First-principles data

monoclinic Cd2Cl3F (C2/m) by r²SCAN+rVV10 → m*h,b 2.4 m_e, m* of holes at 11° from the normal to (100) 3.1 m_e, hole band mass in a direction inclined at 11° to [001] 8.1 m_e